| Crystal | Space group | System | Theory | Remark | Result |
|---|---|---|---|---|---|
| tetragonal Be4SeTe3 | #115 | external pressure of 4 GPa | PET-OMAD-S (machine-learned potential) | - | minimum optical phonon frequency ω_min at the Γ point (imaginary modes negative) 75.93 cm⁻¹; lattice thermal conductivity at 300 K, averaged over x, y and z 58.72 W/m·K; in-plane (⊥ c) lattice thermal conductivity at 300 K 63.60 W/m·K; κ_L,c(300 K) 48.94 W/m·K; direction-averaged lattice contribution to the thermal conductivity at 300 K with every element isotopically pure 83.08 W/m·K |
| tetragonal NbGe2 | #139 | at the lattice parameters of WGe2 | PBEsol | - | minimum optical phonon frequency ω_min at the Γ point (imaginary modes negative) 187.9 cm⁻¹ |
| HfVTi2N4 | Pmm2 | - | PET-MAD-S 1.6 (machine-learned potential) | - | minimum optical phonon frequency ω_min at the Γ point (imaginary modes negative) 188.2 cm⁻¹ |
| trigonal NiCu3Ag2 | #164 | - | PBEsol | - | minimum optical phonon frequency ω_min at the Γ point (imaginary modes negative) 50.37 cm⁻¹ |
| tetragonal YLuHgO2 | #107 | - | MACE-MPA-0 (machine-learned potential) | doubtful: it relaxed to a cell whose proportions differ from the given one's by over 8% | minimum optical phonon frequency ω_min at the Γ point (imaginary modes negative) 47.34 cm⁻¹ |
| tetragonal In3GaSb4 | #115 | - | r2SCAN | - | minimum optical phonon frequency ω_min at the Γ point (imaginary modes negative) 38.49 cm⁻¹ |
| cubic YAgSn | #216 | - | PET-OMat-S (machine-learned potential) | - | minimum optical phonon frequency ω_min at the Γ point (imaginary modes negative) 132.6 cm⁻¹ |
| trigonal Mg3HgZn4Se8 | #156 | - | PET-MAD-S 1.6 (machine-learned potential) | - | minimum optical phonon frequency ω_min at the Γ point (imaginary modes negative) 19.30 cm⁻¹; lattice thermal conductivity at 300 K, averaged over x, y and z 3.509 W/m·K; in-plane (⊥ c) lattice thermal conductivity at 300 K 4.682 W/m·K; κ_L,c(300 K) 1.161 W/m·K; direction-averaged lattice contribution to the thermal conductivity at 300 K with every element isotopically pure 3.704 W/m·K |
| lithium niobate-type ZnGeO3 | - | -2% [11-20] uniaxial strain | r2SCAN | - | minimum optical phonon frequency ω_min at the Γ point (imaginary modes negative) 127.9 cm⁻¹; ε_∞ (isotropic average) 4.258; orientationally averaged refractive index in the long-wavelength limit 2.063 |
| tetragonal TiPt6Pd | #123 | external pressure of 5 GPa | HSE06 | - | minimum optical phonon frequency ω_min at the Γ point (imaginary modes negative) 89.84 cm⁻¹ |
| TaZnAl2 | I-4m2 | - | optPBE-vdW | - | minimum optical phonon frequency ω_min at the Γ point (imaginary modes negative) 124.2 cm⁻¹ |
| trigonal SrCoO6Br | #149 | - | HSE06 | - | minimum optical phonon frequency ω_min at the Γ point (imaginary modes negative) 125.6 cm⁻¹ |
| monoclinic W2SnS3Se3 | #8 | (001) plane strained biaxially by -0.8% | r2SCAN+D3(BJ) | - | minimum optical phonon frequency ω_min at the Γ point (imaginary modes negative) 52.76 cm⁻¹ |
| orthorhombic Cr4N | #65 | external pressure of 2.5 GPa | MACE-MPA-0 (machine-learned potential) | - | minimum optical phonon frequency ω_min at the Γ point (imaginary modes negative) 79.98 cm⁻¹ |
| monoclinic SrPb5Te6 | #12 | - | MACE-MPA-0 (machine-learned potential) | - | minimum optical phonon frequency ω_min at the Γ point (imaginary modes negative) 31.33 cm⁻¹ |
| tetragonal CaZr2Pt2 | #139 | - | PBEsol | - | minimum optical phonon frequency ω_min at the Γ point (imaginary modes negative) 103.1 cm⁻¹ |
| rhombohedral Mg2ScNbO6 | #146 | - | PBEsol | - | minimum optical phonon frequency ω_min at the Γ point (imaginary modes negative) 206.3 cm⁻¹; ε_∞ (isotropic average) 4.577; orientationally averaged refractive index in the long-wavelength limit 2.139; optical birefringence (extraordinary minus ordinary) -0.041 |
| MgHgZnSe3 | P3m1 | -1% biaxial strain in the (11-20) plane | PBEsol | - | minimum optical phonon frequency ω_min at the Γ point (imaginary modes negative) 25.80 cm⁻¹ |
| monoclinic BiNbO4 | #15 | (001) plane strained biaxially by -2% | LC-ωPBE | - | minimum optical phonon frequency ω_min at the Γ point (imaginary modes negative) 62.48 cm⁻¹ |
| monoclinic AgAuS2 | #12 | +2% [100] uniaxial strain | rVV10 | - | minimum optical phonon frequency ω_min at the Γ point (imaginary modes negative) 48.64 cm⁻¹ |
| trigonal SnGe6Si | #156 | external pressure of 0.5 GPa | r2SCAN | - | minimum optical phonon frequency ω_min at the Γ point (imaginary modes negative) 45.42 cm⁻¹ |
| tetragonal TaNbNi2 | #123 | - | PET-OMat-S (machine-learned potential) | - | minimum optical phonon frequency ω_min at the Γ point (imaginary modes negative) 63.92 cm⁻¹ |
| orthorhombic GaB4N3P2 | #44 | - | PBEsol | - | minimum optical phonon frequency ω_min at the Γ point (imaginary modes negative) 176.4 cm⁻¹ |
| cubic YCo4Ga | #216 | -1% [001] uniaxial strain | PET-OMat-S (machine-learned potential) | - | minimum optical phonon frequency ω_min at the Γ point (imaginary modes negative) 106.5 cm⁻¹ |
| tetragonal VIr2Rh | #123 | (110) plane strained biaxially by -1% | PET-OMAD-S (machine-learned potential) | - | minimum optical phonon frequency ω_min at the Γ point (imaginary modes negative) 128.4 cm⁻¹ |
| NaLiAu2F8 | C2/m | +2.4% biaxial strain in the (001) plane | PBEsol | - | minimum optical phonon frequency ω_min at the Γ point (imaginary modes negative) -87.24 cm⁻¹ |
| Li2MgZnH6 | R3 | at 3 GPa | PBEsol | - | minimum optical phonon frequency ω_min at the Γ point (imaginary modes negative) 149.5 cm⁻¹; ε_∞ (isotropic average) 5.202; orientationally averaged refractive index in the long-wavelength limit 2.281; optical birefringence (extraordinary minus ordinary) 0.038 |
| Na3TaSe4 | I-42m | - | r2SCAN | - | minimum optical phonon frequency ω_min at the Γ point (imaginary modes negative) 34.06 cm⁻¹; ε_∞ (isotropic average) 3.594; orientationally averaged refractive index in the long-wavelength limit 1.896; optical birefringence (extraordinary minus ordinary) -0.015 |
| PdZn5 | P-62m | - | PBEsol | - | minimum optical phonon frequency ω_min at the Γ point (imaginary modes negative) 109.2 cm⁻¹; ρ_ph(300 K) in the ab plane 7.170 μΩ·cm; ρ_ph(300 K) along c 5.406 μΩ·cm; λ_ep 0.334; average distance an electron travels between collisions at 300 K 14.37 nm |
| tetragonal ZrAuZn2 | #123 | - | PET-OMAD-S (machine-learned potential) | - | minimum optical phonon frequency ω_min at the Γ point (imaginary modes negative) 87.21 cm⁻¹ |
| Sn4SiGe3 | Cm | - | r2SCAN | - | minimum optical phonon frequency ω_min at the Γ point (imaginary modes negative) 41.71 cm⁻¹ |
| orthorhombic La2AlSi | #38 | - | PET-OMAD-S (machine-learned potential) | - | minimum optical phonon frequency ω_min at the Γ point (imaginary modes negative) 91.11 cm⁻¹ |